We ran HSE06 (partly with r²SCAN force constants) + T-matrix and Boltzmann transport on a substitutional phosphorus impurity at the germanium site in zinc-blende GeSi (ordered model, charge +1, no free-carrier scattering, 1e20 defects/cm³) (remark: the same calculation in r2SCAN missed its lab check on dopants that give free carriers; the real, disordered material conducts heat much less well) and found that its κph at T = 200 K is 136 W m-1 K-1, its κph at T = 400 K is 72.4 W m-1 K-1 and its κph at T = 600 K is 50.2 W m-1 K-1.

We ran r²SCAN+rVV10 on hydroxylated anatase TiO2(001), with 4.7 terminal OH per nm², after adsorbing 0.8 HCl per nm² (1.28 nm² cell) (remark: a rebuilt layer, which a real surface needn't reach) and found that its mean QTAIM (Bader) atomic charge of added Cl bonded to 1 Ti is -0.69 e and its mean length of the Cl-Ti bonds formed by added Cl with Ti coordination number 1 is 2.413 Å.